Computed values

rutile tin dioxide (external pressure of 6 GPa) was studied in PBE0@PBE, where its theoretical smallest direct gap equals 3.781 eV. In the lab, SnO2 (P42/mnm) at ambient pressure shows a band gap of 3.6 eV (bulk). Within mBJ, β-strontium cyanamide ((0001) in-plane biaxial strain of -1.6%) is found to have a theoretical smallest direct gap of 5.578 eV. Within DFT-LDA, cubic BAs in F-43m (+3.6% uniaxial strain along [111]) is found to have a theoretical smallest direct gap of 2.590 eV. In experiments on unstrained BAs (F-43m), the smallest direct gap is 4.12 eV (298 K, ellipsometry). GaAlN2 in P3m1, no. 156 ((0001) in-plane biaxial strain of -1.2%) was studied in r²SCAN+D3(BJ), where its theoretical smallest direct gap equals 3.572 eV. Within PBE0@PBE, gallium phosphide ((001) in-plane biaxial strain of -0.75%) is found to have a theoretical smallest direct gap of 3.546 eV. When unstrained GaP (zincblende, F-43m) is measured, the smallest direct gap is 2.78 eV (300 K, at zone centre). GaBPSb in P3m1 (+3% biaxial strain in the (0001) plane, other dimensions held) was studied in PBEsol+D3(BJ), where its theoretical smallest direct gap equals 0.541 eV. ScAlN2 in P3m1 was studied in HSE, where its theoretical smallest direct gap equals 4.573 eV. zinc-blende aluminum phosphide in F-43m, no. 216 ((001) in-plane biaxial strain of -0.5%) was studied in HSE, where its theoretical smallest direct gap equals 4.226 eV. In the lab, unstrained AlP (zincblende, F-43m) shows a smallest direct gap of 3.62 eV (298 K).